Simulation summary

1. 0.25 ML O(hcp)/Ru(0001)-(2×2), surface Ru atom (bonded to H and 9 Ru, and to 2 B of the adsorbate; 1.1 Å below the adsorbate-free surface's top heavy atom) beside reacted B2H6 (split into B2H5 (on Ru) and H (on Ru)), coverage 0.99 per nm²: r2SCAN on r2SCAN+rVV10 geometries (remark: other products may be lower) atoms-in-molecules (AIM) charge on Ru in the ground state -0.02 e, net Bader charge of the core-ionized ruthenium atom, core-hole charge included -0.35 e